Compound	Symmetry	System	Method	Remark	Result
Ir2S3	Pbcn	Ir 4f7/2 core level	HSE	-	binding energy from the valence band top 60.09 eV
monoclinic C₄H₆CoO₆	P2₁/c	-	r2SCAN+U+rVV10	without LO-TO splitting	top optical phonon 3190 cm⁻¹
rhombohedral platinum sesquisulfide (Pt₂S₃)	R3̄m	p-type conduction	HSE06 with spin–orbit coupling	-	Seebeck coefficient at 900 K (doping 1e+18 per cm³) 15 μV/K; Seebeck coefficient at 900 K (doping 1e+19 per cm³) 15 μV/K; Seebeck coefficient at 900 K (doping 1e+20 per cm³) 15 μV/K; Seebeck coefficient at 900 K (doping 1e+21 per cm³) 12 μV/K
PtS	P42/m	-	r²SCAN	-	band gap's slope at 300 K (by vibrations at a fixed lattice) -0.15 meV/K; band gap's zero point shift (by vibrations at a fixed lattice) -24 meV; band gap's shift at 300 K (by vibrations at a fixed lattice) -55 meV
orthorhombic La₂YSbO₇	Imma	-	r²SCAN	-	mean phonon frequency (La) 130 cm-1; mean phonon frequency (Y) 196 cm-1; mean phonon frequency (Sb) 238 cm-1; mean phonon frequency (O) 399 cm-1
LiInF4	Pbcn	at 300 K	r²SCAN	-	median speed (heat carriers along the best direction) 2.0 km/s; median lifetime (heat carriers along the best direction) 5.8 ps
HoNiSb	F-43m	-	r²SCAN	-	strongest infrared line 177 cm-1; strongest infrared line's intensity 322 km/mol; total infrared intensity 339 km/mol; highest polar longitudinal frequency 191 cm-1
K2Na4Co2O5	P42/mnm	-	r2SCAN+U	has imaginary modes	most imaginary phonon frequency -36 cm-1; highest phonon frequency 717 cm-1; highest longitudinal phonon frequency at gamma 715 cm-1
orthorhombic LiBr·H₂O	Cmcm	-	r²SCAN	-	isochoric specific heat at 298 K 0.784 J/(g K)
orthorhombic lithium orthothioborate (Li₃BS₃)	Pnma	for T = 600 K	r²SCAN	-	lattice thermal conductivity 1.5 W/(m K); isotopically pure lattice thermal conductivity 1.5 W/(m K); lattice thermal conductivity in 100 nm grains 1.3 W/(m K); lattice thermal diffusivity 0.68 mm²/s; isochoric heat capacity 2.15 MJ/(m³ K); heat capacity weighted anharmonic linewidth percent of frequency 7.7
tetragonal AgCuCdSiTe₄	I4̄	p-type conduction	HSE06 with spin–orbit coupling	-	Seebeck coefficient at 600 K (doping 1e+18 per cm³) 542 μV/K; Seebeck coefficient at 600 K (doping 1e+19 per cm³) 346 μV/K; Seebeck coefficient at 600 K (doping 1e+20 per cm³) 166 μV/K; Seebeck coefficient at 600 K (doping 1e+21 per cm³) 68 μV/K
orthorhombic Sr₂TaN₃	Cmc2₁	conduction electrons	HSE06 with spin–orbit coupling	-	Seebeck coefficient at 300 K (doping 1e+18 per cm³) -408 μV/K; Seebeck coefficient at 300 K (doping 1e+19 per cm³) -217 μV/K; Seebeck coefficient at 300 K (doping 1e+20 per cm³) -73 μV/K; Seebeck coefficient at 300 K (doping 1e+21 per cm³) -40 μV/K